First-principles data

Calculations on interstitial nitrogen just below the molybdenum (111) surface (N: 1.9 at./nm², strongest-binding site 2.15–4.3 Å deep) with rev-vdW-DF2 yield a largest host-lattice atomic displacement u$_{max}$ of 0.49 Å and a host-lattice strain energy of 1.46 eV.
With HSE06 (partly with r2SCAN force constants) + T-matrix and Boltzmann transport, we obtain for a vacancy on Al's site in zinc-blende AlP in F-43m (charge -3, no free-carrier scattering) (remark: the same calculation in r2SCAN missed its lab check on dopants that give free carriers; the defect's scattering is probably a little low; the change in the bonds probably reaches beyond the atoms calculated; a lower structure may have been missed; this charge state may not be the stable one) a κ$_L$ at 300 K with 1 × 10¹⁷ defects/cm³ of 105 W m⁻¹ K⁻¹, a lattice thermal conductivity (LTC) with 1 × 10^18 defects/cm^3 at T = 300 K of 102 W m⁻¹ K⁻¹, a lattice thermal conductivity κ$_l$ (300 K, 1e19 defects/cm³) of 84.7 W m⁻¹ K⁻¹, a phononic thermal conductivity at 300 K with 1 × 10²⁰ defects per cubic centimeter of 42.7 W m⁻¹ K⁻¹ and a κ$_{lat}$(300 K) at a defect concentration of 1×10²¹ cm⁻³ of 14.6 W m⁻¹ K⁻¹.
With harmonic transition-state theory on r2SCAN+rVV10//rev-vdW-DF2, we obtain for CCHCHCC(a) → CHCHCC(a) + C(a), CoAl(110), Al/Co termination (remark: the same calculation in rev-vdW-DF2 missed its lab check on barriers; the slab's lower magnetic state isn't used) a base-10 logarithm of the forward reaction rate constant in s⁻¹ at 200 °C of -4.2, a base-10 logarithm of the forward reaction rate constant in s⁻¹ at 300 °C of -1.3, a base-10 logarithm of the forward reaction rate constant in s⁻¹ at 400 °C of 0.7 and a log10 of the reverse rate coefficient in s⁻¹ per surface site at 300 °C, for unit coverages of the reacting species of 3.9.
With rev-vdW-DF2, we obtain for the formation of 2 SiH$_3$* from adsorbed Si$_2$H$_6$ on the Si-terminated (011) facet of PtSi (axis lengths c > a > b) (remark: this method missed its lab check) an activation energy (E$_a$) relative to the adsorbed reactant state of 0.55 eV and an apparent activation energy relative to the gas-phase reactant of 0.20 eV.
With RPBE, we obtain for interstitial C in ruthenium (Ru) (ground-state configuration along the migration path) (remark: a rival form or path lies close; the same calculation in PBEsol missed its lab check) a lowest eigenvalue of the elastic dipole tensor (positive for lattice expansion) of 14.2 eV, a P$_2$, elastic dipole tensor eigenvalue with P$_1$ ≤ P$_2$ ≤ P$_3$ (positive for expansion) of 14.2 eV and a highest principal component of the elastic dipole tensor, P$_{max}$ (positive for expansion of the host) of 16.5 eV.
Calculations on Al2O3 in R-3c (corundum-type structure, in shear on (0001) along [-1100], other stresses relaxed) with r²SCAN yield a length of the most stretched Al–O bond at 0% shear strain of 1.967 Å, a length of the most stretched Al–O bond at 1.4% shear strain of 1.982 Å, a length of the most stretched Al–O bond at 3.5% shear strain of 2.006 Å, a length of the most stretched Al–O bond at 7% shear strain of 2.054 Å, a length of the most stretched Al–O bond at 10.5% shear strain of 2.111 Å and a length of the most stretched Al–O bond at 14% shear strain of 2.181 Å.
Calculations on an O atom (bonded to 1 In, 2 Ga and 1 Zn; 3.96 Å from the defect) at interstitial H (charge +1; as a hydroxyl; nearest metals Zn at 2.5 Å, Zn at 2.5 Å, In at 2.7 Å, Ga at 3.0 Å and Ga at 3.0 Å) in amorphous InGaZnO4 (cooled at 270 K/ps) with HSE06 on r2SCAN geometries (remark: such values missed their lab check; a learned potential made the glass) yield a ¹⁷O NMR quadrupolar coupling parameter C_Q of 2.16 MHz.
Calculations on the complex formed by a substitutional Cl impurity at the O site and an O vacancy defect in monoclinic zirconium dioxide in P2$_1$/c (global-minimum configuration found for each charge state) with r²SCAN (remark: not checked against measurements) yield a lowest principal value of the elastic dipole tensor for q = +3, E$_F$ = E$_{VBM}$ (positive = expansive) of 7.3 eV, a middle of the three eigenvalues of the elastic dipole P, charge state q = +3, Fermi level pinned at the VBM, P > 0 for expansion of 11.1 eV and an elastic dipole tensor, max. principal value (q = +3, E$_F$ at VBM, > 0 for expansion) of 16.9 eV.
Calculations on the dissociation of HfF$_2$(NH$_2$)⁺ into HfF$_2$ and NH$_2$⁺ in the gas phase with ωB97M-V//ωB97X-D3(BJ) (remark: not checked against measurements; the spin-orbit correction may lower a closed shell slightly too much) yield a reaction energy for dissociation at 0 K of 8.28 eV.
With RPBE//rev-vdW-DF2, we obtain for SiI$_2$ adsorbed on the (010) surface of NiSi with mixed Ni/Si termination (lattice parameters b < a < c) (remark: the same calculation in rev-vdW-DF2 missed its lab check on binding energies) a harmonic free energy of adsorption at 10 Pa and 200 °C of -0.69 eV, a harmonic free energy of adsorption at 10 Pa and 300 °C of -0.42 eV and a harmonic free energy of adsorption at 10 Pa and 400 °C of -0.15 eV.
Calculations on the reaction O-SiMe3* + H → O-SiMe2* + CH4 (ligand's removal by a hydrogen atom; following O-H* + SiMe3(NMe2) → O-SiMe3* + HNMe2; the grafted Si is bonded to one O of the surface) on α-cristobalite SiO$_2$(101) with 4.9 Q3 silanols (single Si-OH) per nm² (1.63 nm² surface cell) with transition-state theory on r2SCAN+rVV10 (remark: not checked against measurements; a lower path may exist) yield a lg(r/s⁻¹) per free surface site, gas → TS, 1 Torr, 100 °C of -7.7, a lg(r/s⁻¹) per free surface site, gas → TS, 1 Torr, 200 °C of -5.1, a lg(r/s⁻¹) per free surface site, gas → TS, 1 Torr, 300 °C of -3.4 and a lg(r/s⁻¹) per free surface site, gas → TS, 1 Torr, 400 °C of -2.3.
With RPBE//rev-vdW-DF2, we obtain for AlBrI$_2$(a) → AlI$_2$(a) + Br(a) on the Al-terminated (110) face of Al$_3$Ta (remark: this method puts whole depositions too far uphill) a ΔE$_r$ (each adsorbed species calculated separately) of 0.21 eV.